## Mo2P3 (P-6m2, No. 187), +0.75% biaxial strain in the (0001) plane
PET-MAD-S 1.6 (machine-learned potential) results
min. optical phonon freq. at Γ (imag. as negative): 145.9 cm-1

## AsBi2Sb5Ti4 (Amm2, No. 38), -2.4% biaxial strain in the (010) plane
r2SCAN results
min. optical phonon freq. at Γ (imag. as negative): 60.76 cm-1

## MgTe3Zn2 (P3m1, No. 156)
r2SCAN results
min. optical phonon freq. at Γ (imag. as negative): 37.25 cm-1

## BaMgO6SrW (F-43m, No. 216), at 2.5 GPa
PBEsol results
min. optical phonon freq. at Γ (imag. as negative): -64.93 cm-1

## PdS2V (P-6m2, No. 187)
PBEsol results
min. optical phonon freq. at Γ (imag. as negative): 105.3 cm-1
ρph(300 K) along c: 58.73 micro-ohm cm
electron-phonon mass enhancement parameter λ: 0.428
conduction-electron mean free path at 300 K: 6.287 nm

## Sr2GeO4 (P21/m), at 4 GPa
r²SCAN+D3(BJ)-ATM results
min. optical phonon freq. at Γ (imag. as negative): 27.38 cm-1
mean electronic dielectric constant ε∞: 3.174
n_avg (long-wavelength limit, mean over directions): 1.782

## Na2SrGeBr6 (R3)
HSE06 results
min. optical phonon freq. at Γ (imag. as negative): 48.01 cm-1

## zinc-blende beryllium sulfide, -1.5% biaxial strain in the (111) plane
PBEsol results
min. optical phonon freq. at Γ (imag. as negative): 585.2 cm-1
average κL at 300 K: 208.6 W/(m·K)
lattice contribution to the thermal conductivity normal to the c axis at 300 K: 210.5 W/(m·K)
c-axis lattice thermal conductivity at 300 K: 204.7 W/(m·K)
average lattice thermal conductivity of the isotopically pure crystal at 300 K: 236.0 W/(m·K)

## CaRhSn5 (P4/mmm, No. 123)
PBEsol results
min. optical phonon freq. at Γ (imag. as negative): 53.85 cm-1
ρab (phonon-limited, 300 K): 32.84 micro-ohm cm
ρph(300 K) along c: 38.01 micro-ohm cm
electron-phonon mass enhancement parameter λ: 0.548
conduction-electron mean free path at 300 K: 6.433 nm

## BaRh2Sb (R-3m)
MACE-MPA-0 (machine-learned potential) results
min. optical phonon freq. at Γ (imag. as negative): 49.54 cm-1

## H2SSn (Cm, No. 8), on the lattice of GeSH2
rVV10 results
remark: doubtful
min. optical phonon freq. at Γ (imag. as negative): 62.57 cm-1

## MoRu2Si (P4/mmm)
PBEsol results
min. optical phonon freq. at Γ (imag. as negative): 141.4 cm-1

## ThCr2Si2-type Co2LaP2
MACE-MPA-0 (machine-learned potential) results
min. optical phonon freq. at Γ (imag. as negative): 94.77 cm-1

## Mg4O5Zn (R3m, No. 160)
PBEsol results
min. optical phonon freq. at Γ (imag. as negative): 70.61 cm-1

## Cs2LiNaSe4Zn2 (C222, No. 21)
LC-ωPBE results
min. optical phonon freq. at Γ (imag. as negative): 47.37 cm-1

## AlCr2Fe (Pmmm, No. 47), +2.4% biaxial strain in the (001) plane, other dimensions held
r2SCAN results
min. optical phonon freq. at Γ (imag. as negative): 124.8 cm-1

## Al2As4Sr3 (C2/c, No. 15), -0.75% biaxial strain in the (100) plane
PBEsol results
min. optical phonon freq. at Γ (imag. as negative): 55.22 cm-1

## Ag5O3Zr (P31m, No. 157)
r2SCAN results
min. optical phonon freq. at Γ (imag. as negative): 52.64 cm-1

## MnFePdGa (F-43m)
MACE-MPA-0 (machine-learned potential) results
min. optical phonon freq. at Γ (imag. as negative): 151.3 cm-1

## 1T-tantalum diselenide (P-3m1, No. 164), -0.8% uniaxial strain along [11-20]
rVV10 results
min. optical phonon freq. at Γ (imag. as negative): 138.8 cm-1

## AuRu2Y3 (P4/mmm, No. 123), +1.5% uniaxial strain along [100]
r2SCAN results
min. optical phonon freq. at Γ (imag. as negative): 59.60 cm-1

## MgIr3 (Imm2), -2.25% biaxial strain in the (001) plane
r2SCAN results
min. optical phonon freq. at Γ (imag. as negative): 123.3 cm-1

## TaW3Mo4 (Pmmm)
PET-OMat-S (machine-learned potential) results
min. optical phonon freq. at Γ (imag. as negative): 98.55 cm-1

## CaCuZn2 (R3m, No. 160)
PBEsol results
min. optical phonon freq. at Γ (imag. as negative): 71.89 cm-1
ρab (phonon-limited, 300 K): 9.033 micro-ohm cm
ρph(300 K) along c: 28.67 micro-ohm cm
electron-phonon mass enhancement parameter λ: 0.481
conduction-electron mean free path at 300 K: 8.825 nm

## Cd2OS (P3m1, No. 156), at 1 GPa
PBEsol results
min. optical phonon freq. at Γ (imag. as negative): 38.27 cm-1

## Ca4SSe3 (Pmmm)
PBEsol results
min. optical phonon freq. at Γ (imag. as negative): 86.49 cm-1
average κL at 300 K: 10.10 W/(m·K)
average lattice thermal conductivity of the isotopically pure crystal at 300 K: 10.59 W/(m·K)

## MgPt6Ag (Fm-3m)
EAM (force field) results
min. optical phonon freq. at Γ (imag. as negative): 57.26 cm-1

## Ge2O6Zr (P-31m, No. 162)
r²SCAN+D3(BJ)-ATM results
min. optical phonon freq. at Γ (imag. as negative): 182.3 cm-1
mean electronic dielectric constant ε∞: 4.266
n_avg (long-wavelength limit, mean over directions): 2.066
double refraction (ne − no): 0.003

## magnesium orthosilicate (P-3m1, No. 164), +0.5% biaxial strain in the (0001) plane
PBEsol results
min. optical phonon freq. at Γ (imag. as negative): 147.2 cm-1
average κL at 300 K: 7.601 W/(m·K)
lattice contribution to the thermal conductivity normal to the c axis at 300 K: 5.189 W/(m·K)
c-axis lattice thermal conductivity at 300 K: 12.43 W/(m·K)
average lattice thermal conductivity of the isotopically pure crystal at 300 K: 7.729 W/(m·K)
observed: unstrained Mg2SiO4 (forsterite, Pnma): thermal conductivity = 5.06 W/(m K), thermal conductivity = 3 W/(m K) (ceramic, approximate typical value)

## CdS4Sn3 (P4/mmm, No. 123)
LDA results
min. optical phonon freq. at Γ (imag. as negative): 28.93 cm-1

## Cu6S4Se4SnW (Imm2, No. 44)
PET-OMat-S (machine-learned potential) results
min. optical phonon freq. at Γ (imag. as negative): 46.85 cm-1

## Pt3RuSr8 (Pm-3m, No. 221)
HSE06 results
min. optical phonon freq. at Γ (imag. as negative): -42.87 cm-1